Computed values

baddeleyite-type HfO2, C_{O}–Sc_{Hf} center, charge +2, spin 1/2, on the O site with 3 Hf at a mean 2.08 Å, about C1 symmetry, nucleus: O with 1 C at 1.37 Å, 1 Hf at 2.17 Å and 1 Sc at 2.24 Å, 1.37 Å from the atom with the most spin; HSE; Fermi contact hyperfine coupling a_iso of ¹⁷O: -14.4 MHz; ¹⁷O dipolar hyperfine coupling T (A∥ = a_iso + 2T): -21.7 MHz; ¹⁷O quadrupolar coupling constant CQ: -7.49 MHz; quadrupole asymmetry parameter: 0.56; atomic spin population (Voronoi partitioning): 0.123 electrons; atomic s spin population ρs (PAW sphere): 0.002 electrons
theta-Al2O3, Hf_{Al}, charge 0, spin 1/2, on the Al site with 6 O at a mean 1.93 Å, about Cs symmetry, nucleus: O with 3 Al at 1.75 to 1.88 Å, 3.43 Å from the atom with the most spin; HSE; Fermi contact hyperfine coupling a_iso of ¹⁷O: -29.1 MHz; ¹⁷O dipolar hyperfine coupling T (A∥ = a_iso + 2T): -2.67 MHz; ¹⁷O quadrupolar coupling constant CQ: 2.95 MHz; quadrupole asymmetry parameter: 0.23; atomic spin population (Voronoi partitioning): 0.040 electrons; atomic s spin population ρs (PAW sphere): 0.003 electrons